First-principles data

r2SCAN+rVV10 predicts that initially bare Si0.5Ge0.5(100), with buckled dimers (p(2×2)), after adsorbing 0.8 HF per nm² (1.23 nm² supercell) (remark: from a provisional projection; one random arrangement of the alloy) has a bond-averaged F-Si ICOHP for added F atoms with Si coordination number 1 of -7.97 eV and a mean ICOBI per F–Si bond, added F with 1 Si neighbors of 0.65.
RPBE//r2SCAN+rVV10 gives the reaction O-SiMe3* + Al2Me6 → O-Al2Me5* + SiMe4 (inhibitor's displacement; following O-H* + SiMe3(NMe2) → O-SiMe3* + HNMe2; the grafted Si is bonded to one O of the surface) on α-cristobalite SiO2(101) with 4.9 single silanols per nm² (1.63 nm² cell) (remark: not checked against measurements; a higher saddle may lie on the way) an Ea from the adsorbed state of 2.63 eV, a saddle-point energy relative to the separated reactants of 3.05 eV, a reverse reaction barrier relative to the adsorbed product state of 2.93 eV and an energetic span of the reaction path, desorption included (largest rise from any state to a later one) of 3.05 eV.
r2SCAN-D4//PBE0-D3(BJ) gives the gas-phase reaction Al(iPr-amd)3 + H2O → Al(OH)(iPr-amd)2 + HiPr-amd (iPr-amd: N,N'-diisopropylacetamidinato) (remark: not checked against measurements) a ΔH(298 K) of reaction of -10.2 kJ mol⁻¹.
PBEsol ΔSCF on r2SCAN geometries predicts that F on O's site in wurtzite ZnO (P63mc) (charge +1, atom: O with 4 Zn at 1.93 to 1.99 Å, 3.2 Å from the defect) (remark: such values missed their lab check) has an O 1s BE shift vs. pristine crystal of 0.51 eV.